Computed values

compound & space group & system & theory & result & measured \\
\hline
Nb3Ni6Al2 & Im-3m & (210) surface, no spin & DFT-r2SCAN & surface energy 2.54 J/m² & - \\
As₂₄Ga₁₆Si₃Zn₅ & No. 3 & - & DFT-r2SCAN & net moment 0.00 μB per atom & - \\
layered hexagonal MgMoN₂ & - & - & DFT-r2SCAN & energy of formation -1.07 eV per atom & - \\
CuMg₂₄O₃₂V₃Zn₄ & No. 71 & - & r2SCAN+U & density 4.31 g/cm³; energy above competing phases 75 meV/atom & - \\
strontium dioxide & No. 62 & - & r2SCAN+rVV10 & density 4.45 g/cm³; cohesive energy 4.66 eV/atom & SrO2 (tetragonal, I4/mmm): density = 4.71 g/cm³ (X-ray density) \\
In3N & Pm-3m & - & DFT-HSE06 & density 5.61 g/cm³; energy above competing phases 945 meV/atom & - \\
Au₃CoPb₄Y₄ & No. 215 & - & DFT-PBEsol & largest atomic moment 0.80 μB; magnetisation 0.04 T; size of the spin polarisation at Fermi level 39 %; lead of parallel spins over the best other order 6 meV per magnetic atom & - \\
Ir₄K₃P₄ & No. 139 & - & r2SCAN+rVV10 & energy of formation -0.65 eV per atom & - \\
CoGeO₆Sr₂ & No. 123 & - & DFT-r2SCAN & energy of formation -2.18 eV per atom & - \\
CuHfSb₂ & No. 122 & - & HSE06+D3 & volume 20.6 Å³ per atom & - \\
Ca₃Mg₃O₁₂Te₂ & No. 230 & - & r2SCAN+rVV10 & volume 12.4 Å³ per atom & - \\
C₈Ta₆Zr₃ & No. 162 & - & DFT-r2SCAN & density 11.52 g/cm³; energy above competing phases -15 meV/atom; cohesive energy 8.25 eV/atom; states at Fermi level 0.18 per eV per atom & - \\
Sb2Po3 & C2/m & - & r2SCAN+D4 & net moment 0.00 μB per atom & - \\
LiIn5Se8 & P-42m & - & r2SCAN+rVV10 & density 5.14 g/cm³; energy above competing phases 11 meV/atom; cohesive energy 3.37 eV/atom & - \\
Cs₂₄Sb₂Sn₇Te₂₃ & No. 1 & - & HSEsol & calculated band gap with spin-orbit coupling 0.50 eV; density 4.66 g/cm³; energy above competing phases 27 meV/atom & - \\
B₄Hf₃Hg₄ & No. 164 & - & DFT-r2SCAN & net moment 0.00 μB per atom & - \\